Computed values

| Formula | Method | Remark | Result |
|---|---|---|---|
| glassy Hf₀.₇₆Ti₀.₁₃Al₀.₁₁O₁.₉₄₅ | r²SCAN+rVV10 | a learned potential made the glass | average Born effective charge of Al 3.08 e; average Born effective charge of Hf 5.05 e; average Born effective charge of O -2.47 e; average Born effective charge of Ti 4.81 e |
| amorphous Al79Zr21 oxynitride with 25% N | r²SCAN+rVV10 | a learned potential made the glass | average Born effective charge of Al 2.81 e; average Born effective charge of N -2.48 e; average Born effective charge of O -2.14 e; average Born effective charge of Zr 4.52 e |
| glassy Ge₀.₂₇Sb₀.₁Te₀.₂₉Se₀.₃₄ | r²SCAN+rVV10 | a learned potential made the glass | average Born effective charge of Ge 2.38 e; average Born effective charge of Sb 3.02 e; average Born effective charge of Se -1.77 e; average Born effective charge of Te -1.06 e |
| glassy AlSiHfOxNy (Al:Si:Hf = 82:12:6, O:N = 50:50) | r²SCAN+rVV10 | a learned potential made the glass | average Born effective charge of Al 2.71 e; average Born effective charge of Hf 4.31 e; average Born effective charge of N -2.41 e; average Born effective charge of O -2.07 e; average Born effective charge of Si 3.04 e |
| glassy Ge₀.₃Te₀.₅₇Se₀.₁₃ | r²SCAN+rVV10 | a learned potential made the glass | average Born effective charge of Ge 2.19 e; average Born effective charge of Se -1.89 e; average Born effective charge of Te -0.72 e |
| glassy Ge₀.₂₅Te₀.₁₅Se₀.₆ | r²SCAN+rVV10 | a learned potential made the glass | average Born effective charge of Ge 2.40 e; average Born effective charge of Se -1.08 e; average Born effective charge of Te 0.42 e |
| amorphous La61Ti39 oxide | r²SCAN+rVV10 | a learned potential made the glass | average Born effective charge of La 4.25 e; average Born effective charge of O -2.53 e; average Born effective charge of Ti 4.33 e |
| amorphous In76Sn17Hf7 oxide | r²SCAN+rVV10 | a learned potential made the glass | average Born effective charge of Hf 4.87 e; average Born effective charge of In 3.30 e; average Born effective charge of O -2.17 e; average Born effective charge of Sn 3.94 e |
| amorphous Si65Al18Ti11Zr6 oxide | r²SCAN+rVV10 | a learned potential made the glass | average Born effective charge of Al 2.77 e; average Born effective charge of O -1.75 e; average Born effective charge of Si 3.34 e; average Born effective charge of Ti 3.69 e; average Born effective charge of Zr 4.44 e |
| glassy La₀.₄₆Si₀.₃₅Ti₀.₁₉O₁.₇₇ | r²SCAN+rVV10 | a learned potential made the glass | average Born effective charge of La 4.16 e; average Born effective charge of O -2.17 e; average Born effective charge of Si 3.28 e; average Born effective charge of Ti 4.16 e |
| glassy HfMgSrOxNy (Hf:Mg:Sr = 65:27:8, O:N = 94:6) | r²SCAN+rVV10 | a learned potential made the glass | average Born effective charge of Hf 4.72 e; average Born effective charge of Mg 2.10 e; average Born effective charge of N -2.91 e; average Born effective charge of O -2.37 e; average Born effective charge of Sr 2.60 e |
| glassy SiO₂–CaO–MgO–Na₂O–Li₂O (57.5 mol% SiO₂, 18.3 mol% CaO, 9.9 mol% MgO, 11 mol% Na₂O, 3.3 mol% Li₂O) | r²SCAN+rVV10 | a learned potential made the glass | average Born effective charge of Ca 2.27 e; average Born effective charge of Li 1.03 e; average Born effective charge of Mg 1.97 e; average Born effective charge of Na 1.08 e; average Born effective charge of O -1.67 e; average Born effective charge of Si 2.99 e |
| glassy SiBaAlBOxNy (Si:Ba:Al:B = 84:6:5:5, O:N = 20:80) | r²SCAN+rVV10 | a learned potential made the glass | average Born effective charge of Al 2.86 e; average Born effective charge of B 1.97 e; average Born effective charge of Ba 2.74 e; average Born effective charge of N -2.36 e; average Born effective charge of O -2.00 e; average Born effective charge of Si 3.19 e |
| glassy SiOxNy (O:N = 51:49) | r²SCAN+rVV10 | a learned potential made the glass | average Born effective charge of N -2.17 e; average Born effective charge of O -1.85 e; average Born effective charge of Si 3.22 e |
| glassy SiLaOxNy (Si:La = 89:11, O:N = 79:21) | r²SCAN+rVV10 | a learned potential made the glass | average Born effective charge of La 3.84 e; average Born effective charge of N -2.11 e; average Born effective charge of O -1.80 e; average Born effective charge of Si 3.22 e |
| glassy SiZrOxNy (Si:Zr = 94:6, O:N = 72:28) | r²SCAN+rVV10 | a learned potential made the glass | average Born effective charge of N -2.10 e; average Born effective charge of O -1.78 e; average Born effective charge of Si 3.22 e; average Born effective charge of Zr 4.27 e |
| amorphous Al60B40 oxide | r²SCAN+rVV10 | a learned potential made the glass | average Born effective charge of Al 2.77 e; average Born effective charge of B 2.19 e; average Born effective charge of O -1.69 e |
| glassy Ga₀.₃₈Bi₀.₃₆Te₀.₂₆O₁.₆₃ | r²SCAN+rVV10 | a learned potential made the glass | average Born effective charge of Bi 4.09 e; average Born effective charge of Ga 3.06 e; average Born effective charge of O -2.26 e; average Born effective charge of Te 3.91 e |
| glassy Zn₀.₅₆Hf₀.₂₄Zr₀.₁₁In₀.₀₉O₁.₃₉₅ | r²SCAN+rVV10 | a learned potential made the glass | average Born effective charge of Hf 4.83 e; average Born effective charge of In 3.26 e; average Born effective charge of O -2.30 e; average Born effective charge of Zn 2.15 e; average Born effective charge of Zr 4.95 e |
| glassy SiZrAlOxNy (Si:Zr:Al = 54:25:21, O:N = 49:51) | r²SCAN+rVV10 | a learned potential made the glass | average Born effective charge of Al 2.86 e; average Born effective charge of N -2.53 e; average Born effective charge of O -2.19 e; average Born effective charge of Si 3.32 e; average Born effective charge of Zr 4.67 e |
| glassy AlHfOxNy (Al:Hf = 55:45, O:N = 58:42) | r²SCAN+rVV10 | a learned potential made the glass | average Born effective charge of Al 2.84 e; average Born effective charge of Hf 4.61 e; average Born effective charge of N -2.85 e; average Born effective charge of O -2.35 e |
| glassy Hf₀.₆₉Si₀.₃₁O₂ | r²SCAN+rVV10 | a learned potential made the glass | average Born effective charge of Hf 4.82 e; average Born effective charge of O -2.21 e; average Born effective charge of Si 3.52 e |
| amorphous InGaO3 | r²SCAN+rVV10 | a learned potential made the glass | average Born effective charge of Ga 2.93 e; average Born effective charge of In 3.25 e; average Born effective charge of O -2.06 e |
| glassy Ge₀.₃₃Si₀.₃₄Se₀.₃₃ | r²SCAN+rVV10 | a learned potential made the glass | average Born effective charge of Ge 0.66 e; average Born effective charge of Se -1.71 e; average Born effective charge of Si 1.02 e |
| amorphous C36Si29H26N9 at 1.934 g/cm³ | r²SCAN+rVV10 | a learned potential made the glass | average Born effective charge of C -1.30 e; average Born effective charge of H -0.07 e; average Born effective charge of N -2.18 e; average Born effective charge of Si 2.34 e |
| amorphous Ti48Ta25Nb7Te20 oxide | r²SCAN+rVV10 | a learned potential made the glass | average Born effective charge of Nb 6.34 e; average Born effective charge of O -2.53 e; average Born effective charge of Ta 6.50 e; average Born effective charge of Te 4.49 e; average Born effective charge of Ti 5.25 e |
| glassy Ta₀.₆₉Ga₀.₂₆Bi₀.₀₅O₂.₁₉ | r²SCAN+rVV10 | a learned potential made the glass | average Born effective charge of Bi 4.43 e; average Born effective charge of Ga 3.33 e; average Born effective charge of O -2.37 e; average Born effective charge of Ta 5.90 e |
| glassy SiOxNy (O:N = 5:95) | r²SCAN+rVV10 | a learned potential made the glass | average Born effective charge of N -2.46 e; average Born effective charge of O -2.09 e; average Born effective charge of Si 3.31 e |
| glassy Si-H-N (29 at.% H and 23 at.% N, balance Si, 2.464 g/cc) | r²SCAN+rVV10 | a learned potential made the glass | average Born effective charge of H -0.50 e; average Born effective charge of N -2.92 e; average Born effective charge of Si 1.71 e |
| glassy As₀.₂₆Se₀.₇₄ | r²SCAN+rVV10 | a learned potential made the glass | average Born effective charge of As 1.71 e; average Born effective charge of Se -0.60 e |
| glassy Ba₀.₅Hf₀.₂₇Ta₀.₂₃O₁.₆₁₅ | r²SCAN+rVV10 | a learned potential made the glass | average Born effective charge of Ba 2.76 e; average Born effective charge of Hf 4.50 e; average Born effective charge of O -2.27 e; average Born effective charge of Ta 4.65 e |
| glassy B-C-H (37 at.% C and 18 at.% H, balance B, 2.397 g/cc) | r²SCAN+rVV10 | a learned potential made the glass; the glass is under strong stress | average Born effective charge of B 0.86 e; average Born effective charge of C -0.99 e; average Born effective charge of H -0.11 e |